r2SCAN+rVV10 shifted to the HSE06 gap run on Li₂CuPuCl₈ (P1̄) finished: refractive index n at 45° from [100] (λ = 589 nm) = 1.89, refractive index (589 nm, 37° from c) = 2.08, refractive index n at 41° from [010] (λ = 589 nm) = 2.18
r2SCAN+rVV10 shifted to the HSE06 gap run on CuC₆O₆S₂F₄·6H₂O (P1̄) finished: refractive index n at 46° from [100] (λ = 589 nm) = 1.47, refractive index (589 nm, 50° from c) = 1.64, refractive index n at 37° from [010] (λ = 589 nm) = 1.64
r2SCAN shifted to the HSE06 gap run on Sr2PaO4 (Pbam) finished: refractive index n_a at 589 nm = 0.61, refractive index at 589 nm for light polarized along b = 1.92, refractive index along the c axis at 589 nm = 2.10
r2SCAN shifted to the HSE06 gap run on Ag₃US₄ (P2/c) finished: refractive index (589 nm, 8° from c) = 2.96, refractive index at 589 nm for light polarized along b = 3.21, refractive index at 589 nm nearly parallel to a* = 3.21
r2SCAN+rVV10 shifted to the HSE06 gap run on C7H7CeN2O8 (P-1) finished: refractive index n at 45° from [010] (λ = 589 nm) = 1.61, refractive index n at 48° from [100] (λ = 589 nm) = 1.86, refractive index (589 nm, 43° from c) = 2.34
r2SCAN+rVV10 shifted to the HSE06 gap run on Cs₃Tl₃SrBr₈ (R3̄m) finished: n_⊥c (λ = 589 nm) = 1.84, refractive index along the c axis at 589 nm = 1.83
r2SCAN shifted to the HSE06 gap run on Ba₃CdSi₂O₈ (P3̄m1) finished: n_⊥c (λ = 589 nm) = 1.81, refractive index along the c axis at 589 nm = 1.85
r2SCAN+rVV10 shifted to the HSE06 gap run on PdTeIBr (P-1) finished: refractive index n at 19° from [100] (λ = 589 nm) = 4.11, refractive index (589 nm, 28° from c) = 4.41, refractive index n at 51° from [010] (λ = 589 nm) = 4.93
r2SCAN shifted to the HSE06 gap run on ScNb₃Se₆ (P6₃/mcm) finished: n_⊥c (λ = 589 nm) = 4.61, refractive index along the c axis at 589 nm = 3.75
r2SCAN+rVV10 shifted to the HSE06 gap run on Na₂DyTmSe₄ (P2/m) finished: refractive index at 589 nm normal to the ab plane = 2.40, refractive index at 589 nm for light polarized along b = 2.58, refractive index n_a at 589 nm = 2.58
r2SCAN+rVV10 shifted to the HSE06 gap run on K₂ReCl₅F (I4mm) finished: n_⊥c (λ = 589 nm) = 1.87, refractive index along the c axis at 589 nm = 1.78
r2SCAN+rVV10 shifted to the HSE06 gap run on NaCmSe₂ (R3̄m) finished: n_⊥c (λ = 589 nm) = 2.74, refractive index along the c axis at 589 nm = 2.49
r2SCAN shifted to the HSE06 gap run on AgScP2O7 (C2) finished: refractive index (589 nm, 37° from c) = 1.74, refractive index n at 48° from [100] (λ = 589 nm) = 1.76, refractive index at 589 nm for light polarized along b = 1.76
r2SCAN+rVV10 shifted to the HSE06 gap run on C₁₄H₁₄F₃NO₃ (P1̄) finished: refractive index n at 28° from [100] (λ = 589 nm) = 1.54, refractive index n at 32° from [010] (λ = 589 nm) = 1.78, refractive index (589 nm, 33° from c) = 2.60
r2SCAN+rVV10 shifted to the HSE06 gap run on C₂₄H₄₀O₂ (P1̄) finished: refractive index n at 41° from [100] (λ = 589 nm) = 1.60, refractive index n at 49° from [010] (λ = 589 nm) = 1.63, refractive index (589 nm, 25° from c) = 1.73
r2SCAN+rVV10 shifted to the HSE06 gap run on Na₃GaBr₄ (Cmmm) finished: refractive index n_a at 589 nm = 1.95, refractive index at 589 nm for light polarized along b = 1.94, refractive index along the c axis at 589 nm = 1.93
r2SCAN shifted to the HSE06 gap run on CaLaO(BO₃) (Pnma) finished: refractive index n_a at 589 nm = 1.79, refractive index at 589 nm for light polarized along b = 1.77, refractive index along the c axis at 589 nm = 1.79
r2SCAN+U+rVV10 shifted to the HSE06 gap run on In2VBr4 (Pbam) finished: refractive index n_a at 589 nm = 2.50, refractive index at 589 nm for light polarized along b = 2.47, refractive index along the c axis at 589 nm = 2.48
r2SCAN+rVV10 shifted to the HSE06 gap run on KNa₂Ag₃Cl₆ (C2/m) finished: refractive index (589 nm, 32° from c) = 1.81, refractive index at 589 nm for light polarized along b = 1.82, refractive index n at 44° from [100] (λ = 589 nm) = 1.83
r2SCAN+U shifted to the HSE06 gap run on Na₂MoReO₆ (P2₁/c) finished: refractive index at 589 nm for light polarized along b = 0.53, refractive index n_a at 589 nm = 0.55, refractive index at 589 nm normal to the ab plane = 0.43
r2SCAN shifted to the HSE06 gap run on henmilite Ca₂Cu[B(OH)₄]₂(OH)₄ (P1̄) finished: refractive index n at 7° from [010] (λ = 589 nm) = 1.56, refractive index (589 nm, 35° from c) = 1.59, refractive index n at 38° from [100] (λ = 589 nm) = 1.60
r2SCAN shifted to the HSE06 gap run on Na₂VAs₂ (Ibam) finished: refractive index n_a at 589 nm = 2.82, refractive index at 589 nm for light polarized along b = 2.88, refractive index along the c axis at 589 nm = 3.00
r2SCAN shifted to the HSE06 gap run on KBS₂ (R3̄c) finished: n_⊥c (λ = 589 nm) = 2.10, refractive index along the c axis at 589 nm = 1.70
r2SCAN+rVV10 shifted to the HSE06 gap run on K₂PbHgI₄ (C2/m) finished: refractive index n at 13° from [100] (λ = 589 nm) = 2.25, refractive index at 589 nm for light polarized along b = 2.29, refractive index (589 nm, 32° from c) = 2.31
r2SCAN+U shifted to the HSE06 gap run on CsUWO₆ (Imma) finished: refractive index n_a at 589 nm = 2.12, refractive index at 589 nm for light polarized along b = 2.16, refractive index along the c axis at 589 nm = 2.14
r2SCAN shifted to the HSE06 gap with spin–orbit coupling run on MgHfNi₂Bi₂ (I4̄2d) finished: n_⊥c (λ = 589 nm) = 4.44, refractive index along the c axis at 589 nm = 4.28
r2SCAN+rVV10 shifted to the HSE06 gap run on Bi₂Te₃ (Fmm2) finished: refractive index n_a at 589 nm = 6.45, refractive index at 589 nm for light polarized along b = 6.61, refractive index along the c axis at 589 nm = 6.45 [experiment: Bi2Te3 (R-3m): refractive index = 9 (at 15000 nm); Bi2Te3 (phase not stated): refractive index = 9.2 (single crystal, in the basal plane, over 8-14 um wavelength)]
r2SCAN+U shifted to the HSE06 gap run on Pb₂MnReO₆ (I4mm) finished: n_⊥c (λ = 589 nm) = 2.48, refractive index along the c axis at 589 nm = 2.65
r2SCAN shifted to the HSE06 gap run on δ-Y₂S₃ finished: refractive index along the c axis at 589 nm = 2.54, refractive index at 589 nm for light polarized along b = 2.56, refractive index along a* (λ = 589 nm) = 2.58 [experiment: refractive index = 2.61 (at 589 nm, only one index listed)]
r2SCAN shifted to the HSE06 gap with spin–orbit coupling run on CaPbSn₂Cl₈ (P1̄) finished: refractive index n at 15° from [100] (λ = 589 nm) = 2.05, refractive index n at 30° from [010] (λ = 589 nm) = 2.09, refractive index (589 nm, 32° from c) = 2.14
r2SCAN+rVV10 shifted to the HSE06 gap run on Rb3NbS4 (Pnma) finished: refractive index n_a at 589 nm = 2.15, refractive index at 589 nm for light polarized along b = 2.18, refractive index along the c axis at 589 nm = 2.15
r2SCAN+rVV10 shifted to the HSE06 gap run on C₆H₁₀NO₅P (P1̄) finished: refractive index n at 36° from [010] (λ = 589 nm) = 1.52, refractive index n at 56° from [100] (λ = 589 nm) = 1.76, refractive index (589 nm, 17° from c) = 1.80